Al4Au4PdNi3Pt4 (space group I4mm) was studied in HSE06, where its electronic density of states near the Fermi level (within about 0.4 eV) equals 0.245 states/eV per atom. Within LDA, hexagonal delafossite CuYO2 (remark: doubtful) is found to have a hole conductivity effective mass (directional harmonic mean) of 1.565 m_0.